Computed values

1. KYb(NH2)4 [C2/c]: r2SCAN meta-GGA average atomic basin volume of potassium from Bader analysis 20.9 Å3, average atomic basin volume of ytterbium from Bader analysis 13.3 Å3, average atomic basin volume of nitrogen from Bader analysis 18.6 Å3, average atomic basin volume of hydrogen from Bader analysis 5.1 Å3
2. WCo$_{2}$RuP$_{4}$ [P$\bar{6}$m2]: r2SCAN meta-GGA average atomic basin volume of tungsten from Bader analysis 14.1 Å3, average atomic basin volume of cobalt from Bader analysis 9.5 Å3, average atomic basin volume of ruthenium from Bader analysis 14.2 Å3, average atomic basin volume of phosphorus from Bader analysis 14.1 Å3
3. BaMg$_{2}$Bi$_{2}$ [Fddd]: r2SCAN+rVV10 average atomic basin volume of barium from Bader analysis 32.8 Å3, average atomic basin volume of magnesium from Bader analysis 8.4 Å3, average atomic basin volume of bismuth from Bader analysis 61.8 Å3
4. SrCa$_{2}$LaCu [P4/mmm]: r2SCAN meta-GGA average atomic basin volume of strontium from Bader analysis 36.8 Å3, average atomic basin volume of calcium from Bader analysis 21.8 Å3, average atomic basin volume of lanthanum from Bader analysis 57.8 Å3, average atomic basin volume of copper from Bader analysis 55.2 Å3
5. BaSrPtAg [F$\bar{4}$3m]: r2SCAN meta-GGA average atomic basin volume of barium from Bader analysis 26.1 Å3, average atomic basin volume of strontium from Bader analysis 20.0 Å3, average atomic basin volume of platinum from Bader analysis 36.8 Å3, average atomic basin volume of silver from Bader analysis 31.0 Å3
6. Ba$_{4}$BiSbO$_{8}$ [Cmmm]: r2SCAN meta-GGA average atomic basin volume of barium from Bader analysis 24.9 Å3, average atomic basin volume of bismuth from Bader analysis 15.9 Å3, average atomic basin volume of antimony from Bader analysis 9.0 Å3, average atomic basin volume of oxygen from Bader analysis 15.4 Å3
7. TlCd2PaO6 [R3]: r2SCAN meta-GGA average atomic basin volume of thallium from Bader analysis 15.7 Å3, average atomic basin volume of cadmium from Bader analysis 15.2 Å3, average atomic basin volume of protactinium from Bader analysis 15.8 Å3, average atomic basin volume of oxygen from Bader analysis 13.7 Å3
8. BaGaB$_{4}$O$_{8}$(OH)·H$_{2}$O [P$\bar{1}$]: r2SCAN meta-GGA average atomic basin volume of barium from Bader analysis 24.0 Å3, average atomic basin volume of gallium from Bader analysis 7.9 Å3, average atomic basin volume of hydrogen from Bader analysis 2.1 Å3, average atomic basin volume of boron from Bader analysis 1.5 Å3, average atomic basin volume of oxygen from Bader analysis 15.9 Å3